Simulation summary

Calculations on orthorhombic Rh<sub>5</sub>Cr (Cmmm) with r2SCAN+rVV10 (remark: doubtful: it includes the strain energy of another functional's geometry) yield a heat of formation of -0.1 eV per atom.